Calculated properties

rock salt magnesium sulphide [Fm-3m], +1% biaxial strain parallel to (001) by GW (G0W0@PBEsol) -> calculated smallest direct gap 5.042 eV
BN [P-6m2], started as P-6m2 by rev-vdW-DF2 -> elastic constant C33 36.57 GPa, elastic constant C44 6.22 GPa, Poisson's ratio (Hill average) 0.220; vs measured: BN (cubic, F-43m): Poisson's ratio 0.121 (298 K, isotropic aggregate average from single-crystal elastic constants)
tetragonal ordered Sc₀.₅Al₀.₅N [P4/mmm] by MACE-MPA-0 (machine-learned potential) (remark: without LO-TO splitting) -> highest zone-center phonon 553 cm⁻¹
Y4PS3 [Pm-3m] by r²SCAN -> density of states within about 0.2 eV of the Fermi level 0.350 states/eV per atom
rhombohedral ordered In₀.₆Ga₀.₄P₀.₈As₀.₂ [R3m] by GGA-PBEsol -> hole mass (harmonic mean over directions) 0.113 m_e
Ru2PtNiAl4 [R-3m] by PET-OMat-S (machine-learned potential) -> bulk modulus 186 GPa
tetragonal La₃Si₂ [P4/mbm], under 1 GPa by DFT-LDA -> lattice constant a 7.735 Å, lattice constant c 4.307 Å, density 6.095 g/cm³, mean distance to the nearest neighbour 2.839 Å, shortest distance from La to its first shell of neighbours 3.135 Å, longest distance from La to its first shell of neighbours 3.176 Å; vs measured: La3Si2 (P4/mbm) at ambient pressure: a = 7.87, c = 4.5 Å, density 5.633 g/cm³ (X-ray)
Zn4GeSiO8 [I-4] by PBEsol+D3 (remark: doubtful: it includes the strain energy of another functional's geometry) -> formation energy -1.85 eV per atom
hexagonal MnCoGe [P6₃/mmc], +2% biaxial strain parallel to (0001) by DFT-LDA -> calculated band gap 0.00 eV
tetragonal GeZrSi₂O₈ [I-4] by GGA-PBE -> volume 9.8 Å³ per atom
GeSb2Se4 [I-4m2], at 1.5 GPa by r²SCAN -> volume 25.5 Å³ per atom
fluorite-type cobalt disilicide by r²SCAN -> bulk modulus 199 GPa; vs measured: CoSi2 (Fm-3m): bulk modulus 158 GPa (298 K, 660 Å film on Si(100), from fitted C11 and C12, Brillouin scattering)
TiWO5 [Pm] by r²SCAN -> density 5.688 g/cm³, mean distance to the nearest neighbour 1.882 Å, lattice constant a 3.803 Å, lattice constant b 3.762 Å, lattice constant c 6.638 Å, β of the conventional cell 106.6 °
Ni3Fe [R-3m], +3% biaxial strain in the (0001) plane by GGA-PBEsol -> lattice constant a 2.532 Å, lattice constant c 23.79 Å, density 8.749 g/cm³, mean distance to the nearest neighbour 2.462 Å, shortest distance from Fe to its first shell of neighbours 2.461 Å, longest distance from Fe to its first shell of neighbours 2.532 Å
orthorhombic Mg₂ZnO₃ [Immm], +3% biaxial strain parallel to (001) by rigid-ion Morse (force field) -> volume 9.8 Å³ per atom
tetragonal ordered Sn₀.₂Si₀.₈C [I-4], under 12 GPa by PBE0@PBE -> calculated band gap 3.14 eV
monoclinic Pd₃Zn₃SnGe [Pm] by PET-OMat-S (machine-learned potential) -> volume 16.1 Å³ per atom
marcasite-type iron diselenide [Pnnm], uniaxially strained by +3% along [001], zero transverse strain by GW (G0W0@PBE) (remark: doubtful) -> calculated band gap 0.48 eV; vs measured: unstrained FeSe2 (Pnnm): band gap 0.9 eV
hexagonal tantalum diselenide [P6₃/mmc], in the TaS₂ lattice by vdW-DF-cx -> density of states within about 0.2 eV of the Fermi level 0.643 states/eV per atom
trigonal ordered CuAl₀.₅Ga₀.₅O₂ [P-3m1], (0001)-plane biaxial strain: -3%, cell clamped out of plane by WC -> electron effective mass 0.54 electron masses
trigonal ordered Sn₀.₇₅Si₁.₂₅C [P3m1] by PET-OMat-S (machine-learned potential) -> lowest optical phonon at the zone centre (negative if imaginary) 14.47 cm⁻¹
orthorhombic SbB₃N₄ [Pmm2] by PBE+D3(BJ) -> volume 13.1 Å³ per atom
monoclinic KSbS₂ [C2/c], shear strain of +1.12% between the [001] and [010] directions by BLYP -> hole mass (harmonic mean over directions) 0.957 m_e
orthorhombic PtNiGe₂ [Pmc2₁], ε_[010] = +1.2%, uniaxial by r²SCAN -> density of states within about 0.2 eV of the Fermi level 0.269 states/eV per atom